{"compound": "reaction [Pb(C6H4O2)(H2O)2](aq) ⇌ [Pb(C6H4O2)(OH)]⁻(aq) + H2O + H⁺(aq)", "system": "ligand, in any protonation state: catecholate", "method": "LC-ωPBE-D3(BJ)/SMD//B3LYP-D4 with no outer waters and a literature proton hydration energy", "remark": "the same calculation in ωB97M-V/SMD missed its lab check; the method's mean absolute error on like measurements is 4.1 log units", "acid dissociation constant (pKa) at 25 °C": 12.3}
{"compound": "loss of H⁺ from [Ca(C6H5O2)(H2O)5]⁺ with uptake of H2O, giving neutral [Ca(C6H4O2)(H2O)6] in aqueous solution", "system": "ligand, in any protonation state: catecholate", "method": "ωB97M-V/C-PCM//B3LYP-D4 with no outer waters and a literature proton hydration energy", "remark": "the same calculation in ωB97M-V/SMD missed its lab check", "acid dissociation constant (pKa) at 25 °C": 12.7}
{"compound": "aqueous [As(C6H4O2)(OH)4]⁻ ⇌ [AsO3(C6H5O2)]²⁻ + H2O + H⁺", "system": "ligand, in any protonation state: catecholate", "method": "ωB97M-V/SMD//B3LYP-D4 with 12 explicit outer waters plus a DLPNO-CCSD(T) correction found without them", "remark": "the same calculation in ωB97M-V/SMD missed its lab check; the method's mean absolute error on like measurements is 1.9 log units", "acid dissociation constant (pKa) at 25 °C": 3.9}
{"compound": "reaction [Zr(H3SiO4)2(OH)2(H2O)3](aq) ⇌ [Zr(H3SiO4)2(OH)3(H2O)]⁻(aq) + H2O + H⁺(aq)", "system": "ligand, in any protonation state: silicate", "method": "LC-ωPBE-D3(BJ)/SMD//B3LYP-D4 with no outer waters and a literature proton hydration energy", "remark": "the same calculation in ωB97M-V/SMD missed its lab check; the method's mean absolute error on like measurements is 4.1 log units", "acid dissociation constant (pKa) at 25 °C": 5.3}
{"compound": "the aqueous equilibrium [Au(C3H3O4)(OH)(H2O)2]⁺ ⇌ [Au(C3H2O4)(OH)(H2O)] + H2O + H⁺", "system": "ligand, in any protonation state: malonate", "method": "LC-ωPBE-D3(BJ)/SMD//B3LYP-D4 with no outer waters and a literature proton hydration energy", "remark": "the same calculation in ωB97M-V/SMD missed its lab check; the method's mean absolute error on like measurements is 4.1 log units", "acid dissociation constant (pKa) at 25 °C": -6.5}
{"compound": "ionization of [Au(C5H7O2)(H2O)3]²⁺ in water to H⁺ and the conjugate base [Au(C5H7O2)(OH)(H2O)2]⁺", "system": "ligand, in any protonation state: acetylacetonate", "method": "ωB97M-V/C-PCM//B3LYP-D4 with no outer waters and a literature proton hydration energy", "remark": "the same calculation in ωB97M-V/SMD missed its lab check; a structure keeps a stray imaginary mode", "acid dissociation constant (pKa) at 25 °C": -16.5}
{"compound": "acid ionization [TiO(H2PO4)2(H2O)3](aq) ⇌ H⁺(aq) + [Ti(H2PO4)2(OH)3(H2O)]⁻(aq)", "system": "ligand, in any protonation state: phosphate", "method": "LC-ωPBE-D3(BJ)/SMD//B3LYP-D4 with no outer waters and a literature proton hydration energy", "remark": "the same calculation in ωB97M-V/SMD missed its lab check; the method's mean absolute error on like measurements is 4.1 log units", "acid dissociation constant (pKa) at 25 °C": 2.9}
{"compound": "ionization of [Pt(C6H5N3)(H2O)3]²⁺ in water to H⁺ and the conjugate base [Pt(C6H5N3)(OH)(H2O)2]⁺", "system": "ligand, in any protonation state: benzotriazole", "method": "ωB97M-V/SMD//B3LYP-D4 with no outer waters and a literature proton hydration energy", "remark": "this method missed its lab check; the method's mean absolute error on like measurements is 4.1 log units", "acid dissociation constant (pKa) at 25 °C": -2.7, "ΔrG⦵(25 °C) [kJ/mol]": -15.4}
{"compound": "acid ionization [Cd(C2O4)(H2O)4](aq) ⇌ H⁺(aq) + [Cd(C2O4)(OH)(H2O)3]⁻(aq)", "system": "ligand, in any protonation state: oxalate", "method": "r2SCAN-D4/SMD//B3LYP-D4 with 12 explicit outer waters", "remark": "the same calculation in ωB97M-V/SMD missed its lab check; the method's mean absolute error on like measurements is 2.6 log units", "acid dissociation constant (pKa) at 25 °C": 8.9}
{"compound": "acid ionization [Fe(C2O4)(H2O)4](aq) ⇌ H⁺(aq) + [Fe(C2O4)(OH)(H2O)3]⁻(aq)", "system": "ligand, in any protonation state: oxalate", "method": "ωB97M-V/SMD//B3LYP-D4 with no outer waters and a literature proton hydration energy", "remark": "this method missed its lab check; the method's mean absolute error on like measurements is 4.1 log units", "acid dissociation constant (pKa) at 25 °C": 9.2, "ΔrG⦵(25 °C) [kJ/mol]": 52.3}
{"compound": "the aqueous equilibrium [Bi(C6H5O2)(H2O)7]²⁺ ⇌ [Bi(C6H4O2)(H2O)3]⁺ + 4 H2O + H⁺", "system": "ligand, in any protonation state: catecholate", "method": "r2SCAN-D4/SMD//B3LYP-D4 with 12 explicit outer waters", "remark": "the same calculation in ωB97M-V/SMD missed its lab check; the method's mean absolute error on like measurements is 2.6 log units", "acid dissociation constant (pKa) at 25 °C": -4.6}
{"compound": "H⁺ release from aqueous [Sc(C6H4O2)(H2O)4]⁺ to form dissolved [Sc(C6H4O2)(OH)(H2O)3]", "system": "ligand, in any protonation state: catecholate", "method": "ωB97M-V/SMD//B3LYP-D4 with 12 explicit outer waters plus a DLPNO-CCSD(T) correction found without them", "remark": "the same calculation in ωB97M-V/SMD missed its lab check; the method's mean absolute error on like measurements is 1.9 log units", "acid dissociation constant (pKa) at 25 °C": 7.8}
{"compound": "the aqueous equilibrium [Ce(SO4)(H2O)7]²⁺ + H2O ⇌ [Ce(SO4)(OH)(H2O)7]⁺ + H⁺", "system": "ligand, in any protonation state: sulfate", "method": "ωB97M-V/SMD//B3LYP-D4 with 12 explicit outer waters", "remark": "this method missed its lab check; the method's mean absolute error on like measurements is 1.6 log units", "acid dissociation constant (pKa) at 25 °C": -0.7, "ΔrG⦵(25 °C) [kJ/mol]": -3.9}
{"compound": "the aqueous equilibrium [Au(CH2N5)(H2O)] ⇌ [Au(CH2N5)(OH)]⁻ + H⁺", "system": "ligand, in any protonation state: 5-aminotetrazolate", "method": "ωB97M-V/C-PCM//B3LYP-D4 with no outer waters and a literature proton hydration energy", "remark": "the same calculation in ωB97M-V/SMD missed its lab check", "acid dissociation constant (pKa) at 25 °C": 3.2}
{"compound": "the aqueous equilibrium [Au(C3H4N2)(H2O)3]³⁺ ⇌ [Au(C3H4N2)(OH)(H2O)2]²⁺ + H⁺", "system": "ligand, in any protonation state: pyrazole", "method": "ωB97M-V/SMD//B3LYP-D4 with 12 explicit outer waters", "remark": "this method missed its lab check; the method's mean absolute error on like measurements is 1.6 log units", "acid dissociation constant (pKa) at 25 °C": -3.3, "ΔrG⦵(25 °C) [kJ/mol]": -18.6}
{"compound": "H⁺ release from [Hf(C6H4O2)(H2O)6]²⁺ yielding [Hf(C6H4O2)(OH)(H2O)4]⁺ + H2O in water", "system": "ligand, in any protonation state: catecholate", "method": "r2SCAN-D4/SMD//B3LYP-D4 with 12 explicit outer waters", "remark": "the same calculation in ωB97M-V/SMD missed its lab check; the method's mean absolute error on like measurements is 2.6 log units", "acid dissociation constant (pKa) at 25 °C": 0.5}
{"compound": "the aqueous equilibrium [Co(SO4)(H2O)5]⁺ ⇌ [Co(SO4)(OH)(H2O)4] + H⁺", "system": "ligand, in any protonation state: sulfate", "method": "ωB97M-V/SMD//B3LYP-D4 with 12 explicit outer waters plus a DLPNO-CCSD(T) correction found without them", "remark": "the same calculation in ωB97M-V/SMD missed its lab check; the method's mean absolute error on like measurements is 1.9 log units", "acid dissociation constant (pKa) at 25 °C": 5.3}
{"compound": "H⁺ release from aqueous [Ru(C2H3O2)2(H2O)4]⁺ to form dissolved [Ru(C2H3O2)2(OH)(H2O)3]", "system": "ligand, in any protonation state: acetate", "method": "LC-ωPBE-D3(BJ)/SMD//B3LYP-D4 with no outer waters and a literature proton hydration energy", "remark": "the same calculation in ωB97M-V/SMD missed its lab check; the method's mean absolute error on like measurements is 4.1 log units", "acid dissociation constant (pKa) at 25 °C": 2.3}
{"compound": "the aqueous equilibrium [TeO(H3SiO4)(OH)4]⁻ ⇌ [TeO2(H3SiO4)(OH)3]²⁻ + H⁺", "system": "ligand, in any protonation state: silicate", "method": "PBE0-D3(BJ)/SMD//B3LYP-D4 with 12 explicit outer waters", "remark": "the same calculation in ωB97M-V/SMD missed its lab check; the method's mean absolute error on like measurements is 2.2 log units", "acid dissociation constant (pKa) at 25 °C": 4.0}
{"compound": "the aqueous equilibrium [La(H3SiO4)(H2O)7]²⁺ ⇌ [La(H3SiO4)(OH)(H2O)6]⁺ + H⁺", "system": "ligand, in any protonation state: silicate", "method": "r2SCAN-D4/SMD//B3LYP-D4 with 12 explicit outer waters", "remark": "the same calculation in ωB97M-V/SMD missed its lab check; the method's mean absolute error on like measurements is 2.6 log units", "acid dissociation constant (pKa) at 25 °C": 6.3}
{"compound": "the aqueous equilibrium [Pb(NH3)2(H2O)3]²⁺ ⇌ [Pb(NH3)2(OH)(H2O)2]⁺ + H⁺", "method": "PBE0-D3(BJ)/SMD//B3LYP-D4 with 12 explicit outer waters", "remark": "the same calculation in ωB97M-V/SMD missed its lab check; the method's mean absolute error on like measurements is 2.2 log units", "acid dissociation constant (pKa) at 25 °C": 6.0}
{"compound": "H⁺ release from aqueous [Y(C6H6O7)(H2O)5]⁺ to form dissolved [Y(C6H5O7)(H2O)5]", "system": "ligand, in any protonation state: citrate", "method": "ωB97M-V/SMD//B3LYP-D4 with 12 explicit outer waters", "remark": "this method missed its lab check; the method's mean absolute error on like measurements is 1.6 log units", "acid dissociation constant (pKa) at 25 °C": 5.6, "ΔrG⦵(25 °C) [kJ/mol]": 32.2}
{"compound": "aqueous-phase deprotonation [Sn(C2H8NO)(OH)(H2O)3]²⁺ → [Sn(C2H7NO)(OH)(H2O)]⁺ + H⁺ + 2 H2O", "system": "ligand, in any protonation state: ethanolamine", "method": "ωB97M-V/SMD//B3LYP-D4 with no outer waters and a literature proton hydration energy", "remark": "this method missed its lab check; the method's mean absolute error on like measurements is 4.1 log units", "acid dissociation constant (pKa) at 25 °C": -2.4, "ΔrG⦵(25 °C) [kJ/mol]": -13.6}
{"compound": "aqueous [Pb(C6H5O7)(H2O)2]⁻ ⇌ [Pb(C6H4O7)(H2O)]²⁻ + H2O + H⁺", "system": "ligand, in any protonation state: citrate", "method": "PBE0-D3(BJ)/SMD//B3LYP-D4 with no outer waters and a literature proton hydration energy", "remark": "the same calculation in ωB97M-V/SMD missed its lab check; the method's mean absolute error on like measurements is 4.1 log units", "acid dissociation constant (pKa) at 25 °C": 12.2}